First-principles data

Task: estimate the DFT-r2SCAN result for B on C's site next to Ge on C's site in C (Fd-3m) (charge 0, C3v symmetry).
Answer: mean distance from B to 3 C neighbours (for the defect's B) 1.534 Å and net spin moment 1 μB